r2SCAN+U predicts that Na2ScPuO6 [R-3] has an O 2p electron count per atom (filled states) of 4.7 and a centroid of the occupied O 2p PDOS (E_VBM = 0) of -1.89 eV. r2SCAN meta-GGA predicts that Al2 Pd1 Y6 [P42/mnm, No. 136] has a lightness in the CIE L*a*b* color space of 79, an a* of 0.00, a colour coordinate b* of 7 and a CIELAB chroma of 7. r2SCAN meta-GGA gives O9 Sr2 Ta5 [P4/mmm, No. 123] a visible light transmission (VLT) through a 10 nm film of 57 %, an energy width ΔE of the hyperbolic window of 0.62 eV and an absorptive part ε2 of the interband dielectric function averaged from 800 to 2500 nm of 7.0. r2SCAN meta-GGA gives Gd2W3O12 [Pba2] a net magnetization of 0.00 μB per atom. r2SCAN meta-GGA predicts that Pt4 Y1 [Imma, No. 74] has an interband part of Im ε(ω) at a photon energy of 3 eV of 15 and an interband part of Im ε(ω) at a photon energy of 5 eV of 8.1. r2SCAN+rVV10 predicts that NaMgPSO3·9H2O [P21, No. 4] has an electron effective mass m* of 0.49 m_e. r2SCAN meta-GGA gives Hf3 In3 Ir2 [P-62m, No. 189] a 450 nm reflectance of 53 %, a 550 nm reflectance of 58 %, a 633 nm reflectance of 57 % and a 650 nm reflectance of 57 %. HSE06 hybrid DFT predicts that Na2HoIO6 [P21/c] (remark: 4f levels left out) has a calculated VBM–CBM gap of 4.67 eV. r2SCAN meta-GGA predicts that Al1 B1 Ta4 [P4/mcc, No. 124] has an interband part of Im ε(ω) at a photon energy of 3 eV of 18 and an interband part of Im ε(ω) at a photon energy of 5 eV of 9.9. r2SCAN+U+rVV10 shifted to the HSE06 gap predicts that Cl8 Cs1 Mn1 Sn2 [P-1, No. 2] has an index of refraction at 589 nm along a principal axis tilted 29° from b of 1.91, a real part of the refractive index at 589 nm with the electric field 38° off the a axis of 2.03 and a 589 nm refractive index for polarization 44° off the c-axis of 2.15. r2SCAN meta-GGA gives F7 Ge1 Y1 [P21, No. 4] a mh* along b of 10 m_e. r2SCAN+rVV10 predicts that Ba1 La2 Te3 [P-3m1, No. 164] has an average atomic basin volume of barium from Bader analysis of 29.0 Å^3, an average atomic basin volume of lanthanum from Bader analysis of 25.1 Å^3 and an average atomic basin volume of tellurium from Bader analysis of 46.3 Å^3.